Calculated properties

## Y3FeAg, (010) film, about 8 Å thick (on the ordered crystal's own axes)
optPBE-vdW results
WF: 3.13 eV

## intermetallic Pd3Au(100) in I4/mmm, slab thickness = 3.9 Å
DFT-r2SCAN results
WF: 5.18 eV

## intermetallic CoPd2(110) in Immm, slab thickness = 10.9 Å
AM05 results
WF: 4.94 eV

## plutonium(010) in Fddd, slab thickness = 4.1 Å
r2SCAN+SOC results
WF: 3.20 eV

## intermetallic Ag2Cu3Al, slab model of the (001) surface, about 13 Å thick, orientation given in the ordered crystal's axes, with nickel in place of the outermost silver
DFT-r2SCAN results
WF: 4.71 eV

## scandium indium nitride Sc2InN, slab model of the (10-10) surface, about 14 Å thick, orientation given in the ordered crystal's axes, with aluminum in place of the outermost indium
DFT-PBEsol results
WF: 3.27 eV

## dinickel silicide(010) in Pmmn, slab thickness = 7.5 Å
DFT-HSE06 results
WF: 4.96 eV
lab value: Ni2Si (Pnma): work function = 4.79 eV (polycrystal)

## Sn6S2SeTe3(010) in C2/m, slab thickness = 6.4 Å
DFT-HSE06 results
remark: doubtful
WF: 4.32 eV

## LaAg5Zn7 in C2, (100) surface, 4.6 Å film
DFT (LDA) results
WF: 4.47 eV

## intermetallic CaYPt4Sn2(11-20) in P-6m2, slab thickness = 4.5 Å
DFT-HSE06 results
WF: 3.74 eV

## intermetallic CoIn2(101) in I4/mcm, slab thickness = 6.3 Å
DFT-r2SCAN results
remark: doubtful
WF: 4.18 eV

## intermetallic Pd3Ni, slab model of the (0001) surface, thickness ~9 Å, Zn replacing the outermost Pd atoms
SOGGA results
WF: 4.64 eV

## intermetallic Ir8Pd(001) in I4/mmm, slab thickness = 5.7 Å
DFT-r2SCAN results
WF: 5.41 eV

## intermetallic CrRuIrGa(110) in F-43m, slab thickness = 8.4 Å
DFT-PBEsol results
remark: not the ground state
WF: 4.84 eV

## intermetallic RuRh2(001) in I4/mmm, slab thickness = 17.0 Å
MS-PBEl results
WF: 4.72 eV

## intermetallic Mg4Ag3(100) in I4/mmm, slab thickness = 6.6 Å
HISS results
WF: 3.35 eV